DFT results

the NiRhY4(010) surface (space group C2/c, #15) (t_film = 13.1 Å) was studied in DFT-HSE06, where its N(E) within ~0.2 eV of E_F equals 0.847 states/eV per atom.